Computed values

| compound | case | functional | remark | result |
|---|---|---|---|---|
| F segregated to the Σ3(110) twist grain boundary of bcc Mo | solute concentration at the boundary of 1 atom/0.84 nm² | DFT (r2SCAN) | not checked against measurements | free surface segregation energy E_seg (bulk Mo substitutional reference, most stable site on either fracture surface, exothermic negative) -5.27 eV |
| Cl at the coincidence interface of Mo(110) with Ti-terminated TiN(111) | one solute atom per 0.98 nm², matched at 14:13 surface cells, rotated by 0.8°, TiN strained by 0.2% and -2.7% | DFT (r2SCAN) | not checked against measurements; an idealized interface, with no sites tried inside the TiN | free-surface segregation energy of a solute from a substitutional site in bulk Mo to the Mo fracture surface (negative if bound) -6.30 eV |